Fe4PdNi5 (Pmmm) | DFT (LDA) | average DOS within approximately ±0.2 eV of the Fermi level: 0.763 states/eV per atom | spin polarization ratio near the Fermi energy: -47.19 % | max. atomic spin moment ms: 2.650 Bohr magnetons
Ta2WMo2S10 (tantalum tungsten molybdenum sulfide) (Cm), nanosheet, 1 layer | HISS | average DOS within approximately ±0.2 eV of the Fermi level: 0.219 states/eV per atom
HfNiGe2 (P4/nmm) | SOGGA | average DOS within approximately ±0.2 eV of the Fermi level: 0.591 states/eV per atom
ScCoGe (scandium cobalt germanide) (P-62m) | HSE12s | average DOS within approximately ±0.2 eV of the Fermi level: 0.234 states/eV per atom
Mg-Y-Pd compound MgYPd2 (P4/mmm), (110)-oriented surface, 9.5 Å film | r²SCAN+D3(BJ) | average DOS within approximately ±0.2 eV of the Fermi level: 0.385 states/eV per atom
Fe2CoPtB2 (iron cobalt platinum boride) (Fmm2), (110)-oriented surface, 5.5 Å film | DFT-PBEsol | average DOS within approximately ±0.2 eV of the Fermi level: 0.787 states/eV per atom | spin polarization ratio near the Fermi energy: -42.84 % | max. atomic spin moment ms: 2.712 Bohr magnetons
Ti-Pt-Al compound Ti2PtAl3 (P6_3/mmc), (10-10)-oriented surface, 8.9 Å film | DFT (r2SCAN) | average DOS within approximately ±0.2 eV of the Fermi level: 0.649 states/eV per atom | spin polarization ratio near the Fermi energy: -10.34 % | max. atomic spin moment ms: 0.830 Bohr magnetons
Sr-Ag-Zn compound SrAg2Zn (R3m) | MS-B86bl | average DOS within approximately ±0.2 eV of the Fermi level: 0.422 states/eV per atom | mean carrier speed at the Fermi energy: 7.853 10⁵ m/s
Ag3Te (silver telluride) (P6_3/mmc), (11-20)-oriented surface, 9.2 Å film | r²SCAN+SOC | average DOS within approximately ±0.2 eV of the Fermi level: 0.248 states/eV per atom
Ta-W compound TaW (Fd-3m), (110)-oriented surface, 9.1 Å film | DFT-PBEsol | average DOS within approximately ±0.2 eV of the Fermi level: 0.842 states/eV per atom
Ta-Nb compound TaNb7 (I4/mmm), (100)-oriented surface, 6.9 Å film | r²SCAN+SOC (remark: doubtful) | average DOS within approximately ±0.2 eV of the Fermi level: 1.195 states/eV per atom
Ti3MoN2 (titanium molybdenum nitride) (C2/m), (100)-oriented surface, 8.5 Å film | OFR2 | average DOS within approximately ±0.2 eV of the Fermi level: 0.647 states/eV per atom